Computed values

DFT (r2SCAN) gives Ir2NbGa (space group I4/mmm) a formation enthalpy of -0.62 eV/atom.
DFT (r2SCAN) predicts that BeSi2P2 (space group I41/amd) has a formation enthalpy of -0.31 eV/atom.
r2SCAN+rVV10 gives In5Sb (space group Cmmm) a formation enthalpy of -0.01 eV/atom.
DFT (r2SCAN) predicts that chalcopyrite-type zinc silicon phosphide has a formation enthalpy of -0.41 eV/atom. In the lab, it shows a formation enthalpy of -123.9 kJ/mol.
r2SCAN+U predicts that gamma-LiFeO2 (space group I41/amd) has a formation enthalpy of -1.95 eV/atom. Experimentally, LiFeO2 (cubic, Fm-3m) has a formation enthalpy of -769 kJ/mol (298 K).
DFT (PBE) predicts that ZrCu2Be (space group Fm-3m) has a formation enthalpy of -0.10 eV/atom.
r2SCAN+rVV10 gives LaZrN2 (space group P63/mmc) a formation enthalpy of -1.83 eV/atom.
r2SCAN+rVV10 predicts that sodium zirconate (space group C2/c) has a formation enthalpy of -2.85 eV/atom.
DFT (r2SCAN) predicts that RhPS (space group Pmn21) has a formation enthalpy of -0.83 eV/atom.
DFT (r2SCAN) gives HgB2Te4 (space group I-4) a formation enthalpy of 0.15 eV/atom.
r2SCAN+rVV10 gives cubic Na3PSe4 (space group I-43m) a formation enthalpy of -0.90 eV/atom.
DFT (r2SCAN) predicts that CuMgAuO4 (space group Imma) has a formation enthalpy of -1.04 eV/atom.
r2SCAN+rVV10 predicts that lanthanum monochloride (space group P63/mmc) has a formation enthalpy of -1.85 eV/atom.
r2SCAN+rVV10 gives InSn2IBr4 (space group I4/mcm) a formation enthalpy of -0.72 eV/atom.
r2SCAN+rVV10 gives LaAsO3 (space group Pm-3m) a formation enthalpy of -2.13 eV/atom.
DFT (r2SCAN) gives ThPaPt4 (space group I4mm) a formation enthalpy of -1.25 eV/atom.